Calculated properties

We ran HSE06 on BaSrSe2O8 (R-3) and found that its lowest optical phonon at the zone centre (negative if imaginary) is 40.05 cm⁻¹.

We ran r2SCAN on CuV₃ (Cmmm, orthorhombic) (at 5 GPa) and found that its lowest optical phonon at the zone centre (negative if imaginary) is 101.2 cm⁻¹.